formula	space group	system	method	remark	result
ordered Sc0.125Al0.875N	Cm	Li_{i} defect, atomically ordered alloy	r²SCAN	-	Bader charge of the Li atom (defect charge +1) 0.83 e
gas-phase dissociation Se(NH2)(OtBu)⁻ → Se(NH2) + OtBu⁻	-	-	ωB97M-V//ωB97X-D3(BJ)	not checked against measurements	dissociation energy at 0 K 0.71 eV
F-terminated Si(111) (one F per top Si atom) with 3.5 F per nm² additionally adsorbed	-	reaction HF(g) → F(surface) + 1/2 H2(g), cell area 1.15 nm²	RPBE//r2SCAN+rVV10	r2SCAN+rVV10 missed its lab check on metals; a rebuilt layer, which a real surface needn't reach	mean reaction energy (from zero up to this coverage) -0.68 eV
bixbyite In2O3	Ia-3	N on O's site next to a vacancy of In, on the In site with 6 O neighbours at a mean 2.19 Å, net spin 0 μB at charge +2 and 1 μB at charge +1	r²SCAN	it has rearranged away from the named sites; one charge is never the lowest (negative U); from an extrapolated curve; such values missed their lab check	relaxation energy (charge +1, from the geometry of charge +2) 1.32 eV; Huang Rhys factor (charge +1, from the geometry of charge +2) 34
gaseous AlH2(OtBu)	-	name: (tert-butoxo)dihydridoaluminium	G0W0@ωB97X-D3(BJ)//ωB97X-D3(BJ)	not checked against measurements	binding energy of occupied level 14 (counted from the highest, with levels of like energy grouped) 30.3 eV
amorphous oxide with a metal composition of In:Ga:Zn = 5:1:6	-	O atom (bonded to 3 In and 2 Zn; 2.87 Å from the defect) at an O vacancy (charge 0; the missing O was bonded to 1 In, 1 Ga and 2 Zn; nearest metals Ga at 1.4 Å, Zn at 1.6 Å, Zn at 1.7 Å, In at 2.7 Å and Zn at 3.3 Å)	r²SCAN	such values missed their lab check; a learned potential made the glass	quadrupole coupling C_Q of ¹⁷O 3.08 MHz; field-gradient asymmetry η 0.23
gaseous AsMe2(OtBu)	-	name: (tert-butoxy)dimethylarsine	ωB97M-V//ωB97X-D3(BJ)	the ion is at best metastable	As 4p share of the extra electron's orbital in the relaxed anion 68 %; O 2p share of the extra electron's orbital in the relaxed anion 19 %; H 1s share of the extra electron's orbital in the relaxed anion 5 %; root-mean-square radius of the extra electron's orbital in the relaxed anion 2.1 Å
gaseous SiCl2(OtBu)	-	name: (tert-butoxo)dichlorosilicon	binary-encounter-Bethe (BEB) theory on G0W0 levels//ωB97X-D3(BJ)	not checked against measurements	electron-impact ionization rate coefficient (Maxwellian electrons, kT = 2 eV) 4.3e-16 m³/s; electron-impact ionization rate coefficient (Maxwellian electrons, kT = 3 eV) 3.8e-15 m³/s; electron-impact ionization rate coefficient (Maxwellian electrons, kT = 5 eV) 2.7e-14 m³/s; electron-impact ionization rate coefficient (Maxwellian electrons, kT = 10 eV) 1.5e-13 m³/s